Within PBEsol, AgCo (space group P-6m2) (on the lattice of RhCo) is found to have a mean nearest-neighbour distance of 2.560 Å and an average distance from the Ag site to its 12 nearest neighbors of 2.590 Å.
thortveitite-type In2Ge2O7 (space group C2/m) (-1.5% uniaxial strain along [001], other dimensions held) was studied in PBEsol, where its mean nearest-neighbour distance equals 1.817 Å, its shortest Ge–X distance (X in the first shell) equals 1.729 Å and its first-shell Ge bond distance (max.) equals 1.761 Å.
Within PBEsol, SbTe4 (space group #124) (+2.4% equibiaxial strain in (001), other strain components zero) is found to have a mean nearest-neighbour distance of 2.935 Å, a shortest Sb–X distance (X in the first shell) of 3.231 Å and a first-shell Sb bond distance (max.) of 3.231 Å.
ordered Hf1.5Zr0.5NbN3 (space group #156) (+2.4% equibiaxial strain in (0001), other strain components zero) was studied in r2SCAN, where its mean nearest-neighbour distance equals 2.261 Å, its shortest Hf–X distance (X in the first shell) equals 2.227 Å and its first-shell Hf bond distance (max.) equals 2.318 Å.
Hf3TiSe8 (space group C2/m) (on the lattice of Hf3ZrSe8) was studied in LDA, where its mean nearest-neighbour distance equals 2.564 Å and its average distance from the Ti site to its 6 nearest neighbors equals 2.552 Å.
Al3InP4 (space group Amm2) (+2.25% uniaxial strain along [100], other dimensions held) was studied in PBE, where its mean nearest-neighbour distance equals 2.413 Å, its shortest P–X distance (X in the first shell) equals 2.371 Å and its first-shell P bond distance (max.) equals 2.550 Å.
Within PBE, ordered Sn0.5Si0.5O2 (space group #4) (lattice fixed to that of GeSiO4) is found to have a mean nearest-neighbour distance of 1.747 Å and an average distance from the Sn site to its 4 nearest neighbors of 1.959 Å.
ordered W0.5Mo0.5O3 (space group #26) (uniaxial strain ∥ [010]: +1%, transverse dimensions constant) was studied in rVV10, where its mean nearest-neighbour distance equals 1.790 Å, its shortest Mo–X distance (X in the first shell) equals 1.686 Å and its first-shell Mo bond distance (max.) equals 2.172 Å.
Nb2NPO (space group #10) (lattice fixed to that of V2NPO) was studied in PBEsol, where its mean nearest-neighbour distance equals 2.040 Å and its average distance from the Nb site to its 4 nearest neighbors equals 1.973 Å.
Within PBEsol, Ge5SiN8 (space group I-4) (-4.5% biaxial strain in the (100) plane, other dimensions held) is found to have a mean nearest-neighbour distance of 1.770 Å, a shortest Ge–X distance (X in the first shell) of 1.795 Å and a first-shell Ge bond distance (max.) of 1.821 Å.
Within PBEsol, Ba2SnTiO6 (space group Pmm2) (on the lattice of Sr2SnTiO6) is found to have a mean nearest-neighbour distance of 2.106 Å and an average distance from the Ba site to its 12 nearest neighbors of 2.817 Å.
Sr2LaTaAs4 (space group C2/m) (+1% uniaxial strain along [010], other dimensions held) was studied in PBE, where its mean nearest-neighbour distance equals 2.841 Å, its shortest Sr–X distance (X in the first shell) equals 3.097 Å and its first-shell Sr bond distance (max.) equals 3.238 Å.
Within PBE+D3(BJ), TaVS5 (space group #25) ([100], [010] shear strain component = +1.5%) is found to have a mean nearest-neighbour distance of 2.237 Å, a shortest Ta–X distance (X in the first shell) of 2.342 Å and a first-shell Ta bond distance (max.) of 2.395 Å.
KScBr4 (space group #65) ([001], [100] shear strain component = +3%) was studied in PBE, where its mean nearest-neighbour distance equals 2.739 Å, its shortest Br–X distance (X in the first shell) equals 2.593 Å and its first-shell Br bond distance (max.) equals 2.744 Å.
rubidium bromide (RbBr) (space group #221) (+2% equibiaxial strain in (001), other strain components zero) was studied in LDA, where its mean nearest-neighbour distance equals 3.482 Å, its shortest Rb–X distance (X in the first shell) equals 3.482 Å and its first-shell Rb bond distance (max.) equals 3.482 Å.
Within PBE, Sn5S2Se3 (space group R-3m) (-3% uniaxial strain along [100], other dimensions held) is found to have a mean nearest-neighbour distance of 2.909 Å, a shortest Se–X distance (X in the first shell) of 2.964 Å and a first-shell Se bond distance (max.) of 3.004 Å.
In3GaPAs3 (space group Pm) (+2.4% biaxial strain in the (100) plane, other dimensions held) was studied in PBEsol, where its mean nearest-neighbour distance equals 2.557 Å, its shortest In–X distance (X in the first shell) equals 2.574 Å and its first-shell In bond distance (max.) equals 2.688 Å.
ZrTi2NiSi4 (space group #6) ([100], [010] shear strain component = +4.5%) was studied in PBE, where its mean nearest-neighbour distance equals 2.450 Å, its shortest Si–X distance (X in the first shell) equals 2.323 Å and its first-shell Si bond distance (max.) equals 2.918 Å.
Within PBE+D3(BJ), ScTaSb2Cl2 (space group #10) (lattice fixed to that of ScTaAs2Cl2) is found to have a mean nearest-neighbour distance of 2.583 Å and an average distance from the Sb site to its 6 nearest neighbors of 2.892 Å.
Within r2SCAN, GaAlSb2 (space group C2/m) (+2% biaxial strain in the (001) plane, other dimensions held) is found to have a mean nearest-neighbour distance of 2.865 Å, a shortest Sb–X distance (X in the first shell) of 2.840 Å and a first-shell Sb bond distance (max.) of 3.348 Å.
Ta2NbTe6 (space group #8) (+1.5% equibiaxial strain in (100), other strain components zero) was studied in PBE+D3(BJ), where its mean nearest-neighbour distance equals 2.747 Å, its shortest Nb–X distance (X in the first shell) equals 2.677 Å and its first-shell Nb bond distance (max.) equals 2.914 Å.
Within PBE, Pt2NCl (space group #77) (lattice fixed to that of Pd2NCl) is found to have a mean nearest-neighbour distance of 1.994 Å and an average Pt-site bond length (first coordination sphere) of 1.895 Å.
MnFe2Co3Ni6 (space group #25) (lattice fixed to that of MnFe2Pd3Ni6) was studied in PBEsol, where its mean nearest-neighbour distance equals 2.539 Å and its average distance from the Co site to its 12 nearest neighbors equals 2.565 Å.
Within PBEsol, ordered Zr0.25Ti0.75Si0.75Ge0.25 (space group #6) (lattice fixed to that of NbTi3Si3Ge) is found to have a mean nearest-neighbour distance of 2.509 Å and an average distance from the Zr site to its 12 nearest neighbors of 2.847 Å.
Within PBEsol, Ru2CoNi (space group #10) (lattice fixed to that of Fe2CoNi) is found to have a mean nearest-neighbour distance of 2.463 Å and an average distance from the Ru site to its 12 nearest neighbors of 2.478 Å.
An ultrathin sheet of Hg3AsSe4I (isotropic in-plane strain of +1%) was studied in PBEsol, where its mean nearest-neighbour distance equals 2.557 Å, its z_max − z_min of the atomic positions equals 3.479 Å, its shortest I–X distance (X in the first shell) equals 3.053 Å and its first-shell I bond distance (max.) equals 3.053 Å.
Within PBEsol, vanadium monocarbide (VC) (space group #225) (lattice fixed to that of TaC) is found to have a mean nearest-neighbour distance of 2.222 Å and an average distance from the V site to its 6 nearest neighbors of 2.222 Å.
LiNb2O5 (space group #65) (uniaxial strain ∥ [010]: +2.25%, transverse dimensions constant) was studied in r2SCAN, where its mean nearest-neighbour distance equals 2.078 Å, its shortest Li–X distance (X in the first shell) equals 2.788 Å and its first-shell Li bond distance (max.) equals 2.869 Å.
Within PBEsol, stishovite (SiO2) (space group P42/mnm) (+3% uniaxial strain along [100], other dimensions held) is found to have a mean nearest-neighbour distance of 1.773 Å, a shortest O–X distance (X in the first shell) of 1.773 Å and a first-shell O bond distance (max.) of 1.852 Å.
Within r2SCAN, In4Ga3P6As (space group #8) ([010], [100] shear strain component = +1.12%) is found to have a mean nearest-neighbour distance of 2.435 Å, a shortest As–X distance (X in the first shell) of 2.456 Å and a first-shell As bond distance (max.) of 2.633 Å.
HfZr2Ni3 (space group Amm2) (+3.6% uniaxial strain along [100], other dimensions held) was studied in PBE, where its mean nearest-neighbour distance equals 2.698 Å, its shortest Zr–X distance (X in the first shell) equals 2.720 Å and its first-shell Zr bond distance (max.) equals 2.784 Å.
An ultrathin sheet of SnSb2Se2Te2 (uniaxial Δa/a0 = +3.2%, with a the shortest lattice vector) was studied in r2SCAN, where its mean nearest-neighbour distance equals 2.921 Å, its z_max − z_min of the atomic positions equals 10.97 Å, its shortest Sb–X distance (X in the first shell) equals 2.968 Å, its first-shell Sb bond distance (max.) equals 3.038 Å and its in-plane transverse strain equals -0.826 %.